Calculated properties

When gaseous Ir(hfac)(C2H4)2 (name: bis(ethylene)(hexafluoroacetylacetonato)iridium) is calculated with ωB97M-V//ωB97X-D3(BJ), the weight of Ir-centered 5d orbitals in the vertical-ionization hole orbital is 84 %, the weight of Ir-centered 6s orbitals in the vertical-ionization hole orbital is 7 % and the rms radius of the hole orbital for vertical ionization is 1.3 Å. When gaseous Ir(EtCp) (name: (ethylcyclopentadienyl)iridium) is calculated with ωB97M-V//ωB97X-D3(BJ), the weight of Ir-centered 5d orbitals in the vertical-ionization hole orbital is 43 %, the weight of C-centered 2p orbitals in the vertical-ionization hole orbital is 38 %, the weight of Ir-centered 6s orbitals in the vertical-ionization hole orbital is 13 %, the fraction of the orbital vacated by vertical ionization not spanned by the occupied free-atom shells is 5 % and the rms radius of the hole orbital for vertical ionization is 1.9 Å.